Compound  System  Theory  Remark  KIE (kH/kD) of the reverse reaction at 125 °C  KIE (kH/kD) of the reverse reaction at 400 °C
O-vacancy defect close to the Al2O3 (amorphous)/ZnO(11-20) heterointerface  5.5 Å into the ZnO from interface 1, total charge +2, reaction: H in the O vacancy + H on a nearby anion → the vacancy + H2  r2SCAN + harmonic transition-state theory  one path at one site in one model; only H's modes are counted; no tunnelling; not checked against measurements  2.3  2.1
near-interface Si dangling bond (back bonds: 2 Si, 1 O) in HfO2 on Si(001)  0.4 Å into the Si from interface 1, the upper (001) face of Si against HfO2, total charge 0, reaction: Si• + H2S → Si-SH + H  r2SCAN + harmonic transition-state theory  one path at one site in one model; the bonds that change differ from those named; the released atom ends up bonded, not free; only H's modes are counted; no tunnelling; not checked against measurements  1.6  1.5
interfacial O vacancy in the SiO2/Si(001) model 3  0.9 Å into the Si from interface 1, total charge 0, reaction: Si-Si + H2O → Si-OH + H-Si  r2SCAN + harmonic transition-state theory  one path at one site in one model; the bonds that change differ from those named; only H's modes are counted, with one too many at the saddle; no tunnelling; not checked against measurements  0.7  0.8
Ge dangling bond bonded to two Si atoms and one Ge atom near the interface between SiO2 and fully relaxed Si0.75Ge0.25(001)  0.9 Å into the Si0.75Ge0.25 from interface 1, total charge 0, reaction: Ge• + HF → Ge-F + H  r2SCAN + harmonic transition-state theory  one path at one site in one model; the released atom ends up bonded, not free; the products have a lower arrangement; only H's modes are counted; no tunnelling; not checked against measurements  2.4  1.8
Si dangling bond (Si₂Ge back-bonds) near the interface of HfO2/SiO2 with Si0.5Ge0.5(001) strained to the Si lattice  0.5 Å into the Si0.5Ge0.5 from interface 1, the upper (001) face of Si0.5Ge0.5 against SiO2, total charge +1, reaction: Si-H → bare Si + H in a nearby bond  r2SCAN + harmonic transition-state theory  one path at one site in one model; the products have a lower arrangement; a carrier stays in the bands, so the reacting atoms have another charge; only H's modes are counted; no tunnelling; the same calculation in HSE06 missed its lab check  2.0  1.6